Calculated properties

a-Ta₂O₅ slab with 4.7 surface OH per nm², reaction O-[C5H13O2Si]* + HfCl4 → O-HfCl3* + [C5H13O2Si]Cl at a full inhibitor layer of trimethoxy(propyl)silane (bound by Si(nPr)(OMe)3 + H* → SiC5H13O2* + CH4O; 1.6 per nm²), 10 Pa gas pressure, 1.27 nm² cell
functional: transition-state theory on optB88-vdW//r²SCAN+rVV10
remark: not checked against measurements; one patch of a glass that a learned potential made; the slab has a lower form; with estimated vibrations
log10 of the rate constant of the reaction from the adsorbed state in s⁻¹ (250 °C): -6.2

an As dangling bond (backed by three Ga) near the interface of HfO2 on GaAs(110), 1.1 Å into the GaAs from interface 2, the lower (110) face of GaAs against HfO2
functional: HISS
remark: one site in one model; shallow levels aren't counted
stable charge with the Fermi level at the VBM of GaAs: 0.00 e
stable charge with the Fermi level at the CBM of GaAs: -1 e

clean Si(100) surface with the p(2×2) buckled-dimer reconstruction, one impact of a neutral 25 eV Ar atom, normal incidence, impact parameters 1.79 Å to top-layer Si and 0.84 Å to Si at depth 1.4 Å, slab at 0 K, depth measured from the topmost host atom, positive inward
functional: r²SCAN molecular dynamics
remark: one trajectory, not a mean
distance from the projectile to its nearest atom (at 1.2 fs): 3.77 Å
distance from the projectile to its nearest atom (at 7.1 fs): 3.21 Å
distance from the projectile to its nearest atom (at 13 fs): 2.71 Å
distance from the projectile to its nearest atom (at 19.1 fs): 2.30 Å
distance from the projectile to its nearest atom (at 25.4 fs): 2.08 Å
distance from the projectile to its nearest atom (at 32.3 fs): 1.87 Å

fragmentation of a free BBr molecule into B⁺ + Br⁻ by inelastic electron scattering
functional: ωB97M-V//ωB97X-D3(BJ)
remark: not checked against measurements
thermochemical threshold energy at 0 K: 9.39 eV

gas-phase reaction Ga(vinyl)3 → GaH(vinyl)2 + C2H2
functional: transition-state theory on ωB97M(2)//PBE0-D3(BJ)
remark: not checked against measurements
log10 of the high-pressure rate constant in s⁻¹ (200 °C): -11.1
log10 of the high-pressure rate constant in s⁻¹ (300 °C): -6.7
log10 of the high-pressure rate constant in s⁻¹ (400 °C): -3.5

amorphous SiCN:H dielectric whose H atomic fraction is 39% (represented by Si₃₆N₂₂C₂₈H₅₄), reaction Si-C + HBr → Si-Br + H-C of one molecule with one Si-C bond, product state for one representative 1.87 Å Si–C bond, attacked Si initially coordinated by 1 N and 3 C, leaving C by 2 H and 2 Si at 105°, 113° and 117° to that bond
functional: r²SCAN+rVV10
remark: the glass is a bond-switching model
Bader charge of the attacked Si: 2.78 e
Bader charge of the leaving C: -0.74 e
Bader charge of the molecule's Br: -0.68 e
Bader charge of the transferred H: -0.03 e

amorphous indium gallium zinc oxide with an atomic ratio of In:Ga:Zn = 4:1:1, O atom (of a hydroxyl; neighbours In at 2.11 Å (which has 5 O), In at 2.15 Å (5 O); H at 0.990 Å; 0.99 Å from the defect) at interstitial H (charge +1; as a hydroxyl; nearest metals In at 2.6 Å, In at 2.6 Å, In at 2.7 Å, In at 3.2 Å and In at 3.5 Å)
functional: r²SCAN with half a core hole
remark: such values missed their lab check; a learned potential made the glass; the structure isn't a minimum in HSE06
shift of the onset of the O K-edge absorption (relative to the same atom without the defect): 1.76 eV
shift of the centroid of the O K-edge absorption (relative to the same atom without the defect): 1.58 eV

reaction RhCp(CO)2* → Rh(CO)2* + (Cp)* on Rh(111) precovered with 5.1 H per nm², slab area 1.57 × 10⁻¹⁴ cm² per cell
functional: optB88-vdW//rev-vdW-DF2
remark: the same calculation in rev-vdW-DF2 missed its lab check on clean surfaces' barriers; only an estimate, as no saddle converged; DFT didn't follow the whole path; the clean surface's value is doubtful; it binds differently on the clean surface
energy of the transition state less that on the clean surface, both relative to the gas: 0.17 eV

Ge(100)-(2×1), with one H on each dimer atom, band of the antisymmetric deformation of CH3 bonded to N (12 modes per cell) at the reacting site after the step Ge-H* + Hf(NMe2)4 → Ge-Hf(NMe2)3* + HNMe2, 1.3 nm² cell
functional: r²SCAN+rVV10
remark: not checked against measurements; this method's intensities are noisy on Si and Ge, and weak ones by twofold or more; the product may have lower forms
infrared intensity (per cell, field normal to the surface): 19 km/mol

uncovered (111) face of copper, N atom (bonded to C) of intact adsorbed CN, θ = 1.14 nm⁻²
functional: PBEsol ΔSCF on r²SCAN+rVV10 geometries
remark: not checked against measurements
core-level N 1s binding-energy shift (relative to N bonded to 3 H in gaseous NH3, after adding the adsorbate-free surface's work function): -4.05 eV

phosphosilicate glass with one P to eight Si (modelled as Si32P4O74), one N2 molecule, at one cell's bottleneck, in a ring of 6 Si, 1 P and 7 O atoms, centred 1.99 Å from the nearest atom of the undisturbed glass, closest contact N to O 2.55 Å
functional: r²SCAN+rVV10
remark: not checked against measurements; the glass is a bond-switching model
barrier to permeation (highest point of the easiest path through the glass, relative to the free gas): 1.16 eV
barrier to diffusion (highest point of the easiest path through the glass, relative to the lowest site): 1.43 eV
zero-point correction to the barrier to permeation: 0.05 eV

clean Ag(111) single-crystal surface, ordered monolayer of the thiol C12H10S (R-SH → RS* + ½ H2, R = biphenyl-4-yl)
functional: BEEF-vdW on rev-vdW-DF2 geometries
remark: not checked against measurements; without the metal adatoms that real thiolates bind; a small difference, which magnifies errors
reaction energy per added molecule (on going from 3.47 to 3.97 per nm², negative if favourable): -0.7 eV
reaction energy per added molecule (on going from 3.97 to 4.63 per nm², negative if favourable): 0.0 eV

uncovered (0001) face of ruthenium, C atom (bonded to H, C and N, and to Ru of the surface; one of 2 alike) of intact adsorbed 1,3-dimethylimidazol-2-ylidene, θ = 0.99 nm⁻²
functional: RPBE ΔSCF on r²SCAN+rVV10 geometries
remark: not checked against measurements
core-level C 1s binding-energy shift (relative to C bonded to H, C and N in gaseous IMe, after adding the adsorbate-free surface's work function): -0.65 eV

aqueous Ge-H hydrolysis of the SiGe model cluster Ge(SiH₃)(OH)₂-H by H2O, 3 additional explicit water molecules, pure water, associative mechanism
functional: ωB97M-V/C-PCM//B3LYP-D4
remark: this method missed its lab check; ωB97M-V's barriers for Ge and SiGe are far above those from measured etch rates
Gibbs energy barrier at 25 °C (largest rise from the reactants or any minimum reached first): 141.1 kJ/mol
log10 of the Eyring rate per bond in s⁻¹ (25 °C, in pure water): -11.9

gaseous HfCl3(NH2), name: amidotrichlorohafnium
functional: binary-encounter-Bethe (BEB) theory on Hartree-Fock orbitals with an ωB97M-V threshold
remark: not checked against measurements; Hartree-Fock's electronic state may differ from DFT's
peak total electron-impact ionization cross section: 15.0 Å²
electron energy at the peak of the ionization cross section: 74 eV

C-substituted SiGe (F-43m, 3.7% C occupancy on the Si site, 8.7×10²⁰ cm⁻³), non-SOC calculation, ordered alloy host at its undoped r2SCAN lattice constants, periodic neutral impurity array
functional: r²SCAN
remark: not checked against measurements
shift of the valence band edge on doping (aligned at the host's cores): -0.005 eV
spectral weight kept by the valence band edge: 97 %
share of the valence band edge on C: 1.4 %
shift of the conduction band edge on doping (aligned at the host's cores): -0.026 eV
spectral weight kept by the conduction band edge: 57 %
share of the conduction band edge on C: 10 %